DFT (PBEsol) predicts that a neutral In<sub>Ni</sub> center in Cu1 In1 Ni4 (F-43m, #216) (24-site supercell) (remark: not the ground state; doubtful) has a D(E) averaged from about 0.4 eV below to about 0.4 eV above E<sub>F</sub> of 0.953 states/eV per atom.
hybrid DFT (HSE06) predicts that a C<sub>O</sub> center (site 2 of 2) in Nb4 O5 (P4<sub>2</sub>/nmc, #137) (sublattice concentration 1/20) has a D(E) averaged from about 0.4 eV below to about 0.4 eV above E<sub>F</sub> of 0.223 states/eV per atom.